{"formula": "Pd4BiP", "sg": "Cm", "xc": "DFT-HSE06", "remark": "doubtful: the cell and its end members may not have kept one structure", "ΔH_mix relative to Pd2P (Cmc21) and Pd2Bi (Cmc21) [meV atom⁻¹]": 13.48}
{"formula": "Pd8Bi3P", "sg": "Cm", "xc": "DFT-r2SCAN", "remark": "doubtful: the cell and its end members may not have kept one structure", "ΔH_mix relative to Pd2P (Cmc21) and Pd2Bi (Cmc21) [meV atom⁻¹]": -12.43}